DFT results

Compound, Space group, Method, Bulk modulus [GPa]
tetragonal Ni₃Rh₂AgGa₄Bi, P4/nmm, DFT-r2SCAN, 130
orthorhombic LaRh₂As, Pnma, r2SCAN+rVV10, 139
La4Ge3, I-43d, r2SCAN+rVV10, 54
InAl4P5, Cmc21, DFT-r2SCAN, 86
triclinic RbSeS, P1̄, r2SCAN+rVV10, 14
Mg4Au2O3, P-3m1, DFT-r2SCAN, 133
tetragonal MgTa₆Se₃, I4/mmm, r2SCAN+rVV10, 80
orthorhombic LaCeNiCu₂, Cmcm, DFT-PBEsol, 79
tetragonal ScNbSi₂O₈, I4̄m2, DFT-r2SCAN, 231
ZrRe2, R-3m, DFT-r2SCAN, 265
tetragonal TaNi₂Pd, P4mm, DFT-r2SCAN, 238
Sr7GdMn8Se8O48, P1, r2SCAN+U, 122
HgW2Se2S2, P-3m1, DFT-r2SCAN, 38
orthorhombic Be₃Ge₂SiAs₆, Pna2₁, r2SCAN+rVV10, 81
tetragonal CuAu₂TaS₄, P4̄2m, DFT-r2SCAN, 39
Sr5N3, Cmcm, r2SCAN+rVV10, 48
Y8O10(O2)F2, Cm, DFT-r2SCAN, 150
rhombohedral Ta₄TeSe₄S₃, R3m, r2SCAN+D4, 40
hexagonal Ta₄Mo₃PtC₂N₄, P6̄m2, DFT-PBEsol, 341
hexagonal CsHfW₂Si₆N₁₂, P6̄2m, DFT-r2SCAN, 109
tetragonal Au₂InAl₂Sn, P4/nmm, DFT-r2SCAN, 88
monoclinic Sr₃LuHfO₅N, Cc, DFT-r2SCAN, 101
orthorhombic Pd₅Cu₂Si, Pbam, DFT-r2SCAN, 180
Dy3Sc2Ga3O12, Ia-3d, DFT-r2SCAN, 169